Calculated properties

With r²SCAN+U, we obtain for cubic Cs₂MnPdF₆ [Fm-3m] a calculated density of 5.48 g cm⁻³ and an E_hull (compound itself excluded from the hull) of 65 meV/atom.
Calculations on RbPbBrCl2 [P4/mbm] with r²SCAN+rVV10 yield a magnetization M of 0.0 Bohr magnetons per atom.
Calculations on triclinic AcMoBO₆ [P1] with r²SCAN+rVV10 yield a formation energy per atom of -2.9 eV/atom.
Calculations on trigonal Rb₂NaScAs₂O₆ [P-3m1] with DFT-HSE06 yield a theoretical minimum direct energy gap of 4.68 eV.